First-principles data

harmonic transition-state theory on optB88-vdW//rev-vdW-DF2 run on O₃* → O₂* + O* on Ru(10-15) at a p-cymene precoverage of 0.6 nm⁻², 1.69 nm² cell, cymene: p-cymene (remark: the same calculation in rev-vdW-DF2 missed its lab check on clean surfaces' barriers; an adsorbed state may be short-lived; it may split as it lands; the search may have missed a lower arrangement of the layer; no saddle, as the path falls straight to the products; may be too fast, as any rise to the separated fragments isn't counted; a reactant or product has no intact minimum) finished: log10 of the backward rate constant in s⁻¹ (300 °C, per site at unit coverages) = -18.5
harmonic transition-state theory on rev-vdW-DF2 run on reaction SiH₃CH₃* → SiH₂CH₃* + H* on Si-terminated tetragonal MoSi₂(112) precovered with 1.8 C₆H₆ per nm², simulation cell of 1.65 nm² in the surface plane (remark: this method missed its lab check on clean surfaces' barriers; an adsorbed state may be short-lived) finished: log10 of the backward rate constant in s⁻¹ (300 °C, per site at unit coverages) = 2.9
harmonic transition-state theory on RPBE//rev-vdW-DF2 run on breakup of surface-bound CH₃OH into adsorbed CH₃ and OH fragments on the (111) face of iridium already carrying 7.8 CO per square nanometer, simulation cell of 1.03 nm² in the surface plane (remark: the layer rearranges into a higher form than its reference, and a lower one may exist; a lower path, on which other bonds change too, may exist) finished: log10 of the backward rate constant in s⁻¹ (300 °C, per site at unit coverages) = -3.5, log10 of the reaction probability per collision from the gas (300 °C, if the layer doesn't block it) = -31.0
harmonic transition-state theory on RPBE//rev-vdW-DF2 run on *H₂O₂ → *OOH + *H on Mo(110) predosed with oxygen to 10.7 atoms nm⁻², simulation cell of 1.12 nm² in the surface plane (remark: the layer rearranges into a lower form than its reference; a bond is so stretched that an adsorbate may be little more than its pieces; a pose with a barely broken bond is lower; includes a transfer of charge that depends on the cell, and is probably overstated; an adsorbed state may be short-lived; the layer has a lower arrangement that the search missed; only an estimate, as no saddle converged) finished: log10 of the backward rate constant in s⁻¹ (300 °C, per site at unit coverages) = -5.7